Computed values

compound & symmetry & system & theory & result \\
\hline
Sn₄Au₃Ba₂Ge & P4̄m2 & - & SCAN+rVV10 & DOS near EF (about ±0.4 eV) 0.354 states/eV per atom \\
Rb₄OBr₂(100) slab & I4/mmm & 8.1 Å slab & HSE03 & electron affinity (EA) 1.58 eV \\